Simulation summary

MACE-MPA-0 (machine-learned potential) run on SrCaZr2O6 (space group I-42m) finished: E_f = -3.37 eV atom⁻¹
PBE+D3(BJ) run on rhombohedral tungsten disulfide, isolated sheet, thickness of 3 layers finished: energy of cleavage = 0.59 J m⁻²
PBEsol run on Sc2GaN3(001) surface (space group I4/mmm), 19.7 Å slab finished: theoretical VBM–CBM gap = 0.20 eV
PBE run on half-Heusler TiCoSb (space group F-43m), neutral F interstitial, 24-atom cell finished: total magnetization of the cell = 1 μB, largest atomic spin magnetic moment = 0.576 μB
PBE run on ZrTiN2 (space group P4/mmm), neutral Ti vacancy, 32-atom cell finished: average outward relaxation of the first-neighbor shell around the defect = 0.124 angstrom, maximum host-atom displacement = 0.124 angstrom
PBEsol run on Mn2RuPtP2(100) surface (space group Pmn21), 7.3 Å slab finished: surface formation energy = 1.72 J m⁻²
PBE run on cubic Laves phase ScCo2, neutral Co vacancy, 24 atoms per supercell finished: density of states within about 0.4 eV of the Fermi energy = 1.120 states/eV per atom, degree of spin polarisation around EF = -47.43 %, largest atomic spin magnetic moment = 1.246 μB
r²SCAN+rVV10 run on In2SeS (space group Pm), isolated sheet, thickness of 2 layers finished: EA = 4.47 eV
PBEsol run on BaCaTi2O6 (space group P4mm) finished: average volume per atom = 12.1 Å^3/atom
rev-vdW-DF2 run on rhombohedral GeSe (space group R3m), sheet, 2 layers finished: mean distance to the closest neighbouring atom = 2.563 angstrom, thickness between the outermost atoms = 5.862 angstrom, mean layer spacing = 4.428 angstrom
PBEsol run on Mg3ZnCd2Te6 (space group Cm), (010) surface, 6.8 Å film finished: surface formation energy = 0.35 J m⁻²
PBEsol run on CoCuAl2(110) surface (space group P4/mmm), 10.1 Å slab finished: magnetic moment = 0.09 Bohr magnetons per atom
PBEsol run on Al2InGa3As6 (space group P31m) finished: density ρ = 4.821 g/cm³, mean distance to the closest neighbouring atom = 2.471 angstrom, lattice parameter a = 7.020 angstrom, unit cell dimension c = 6.678 angstrom, average nearest-neighbor distance around In (CN = 4) = 2.614 angstrom, average nearest-neighbor distance around Al (CN = 4) = 2.449 angstrom
r2SCAN run on rubidium tetrachloroplatinate (space group P4/mmm), Au-for-Pt substitution, 1 out of 4 finished: lattice parameter a = 7.244 angstrom, unit cell dimension c = 4.353 angstrom, avg. dopant–NN distance (4 neighbors) = 2.441 angstrom, volume change per atom = 0.761 %
LDA run on Au2Ag, slab model of the (0001) surface, approximately 14 Å thick, {111} in cubic notation, with lithium replacing the outermost gold finished: work function φ = 3.06 eV
RPBE+D3 run on In2Al2N3P (space group Cm), (010) surface, 5.3 Å film finished: EA = 4.23 eV